[DFT (r2SCAN)] In₅GaP₆ (P3m1, trigonal), neutral Ga-on-P antisite defect (site 1 of 6), simulation box of 36 atoms (remark: doubtful): net spin moment of the cell = 0.124 μB, largest spin moment on one atom = 0.017 μB